Simulation summary

According to PW91, Cu_{Ag} in face-centered cubic silver (1 of 27 replaced) (remark: doubtful) has a density of states within about 0.4 eV of the Fermi level of 0.269 states/eV per atom.
According to revPBE+D3(BJ), face-centered cubic gold (remark: doubtful) has a density of states within about 0.4 eV of the Fermi level of 0.258 states/eV per atom.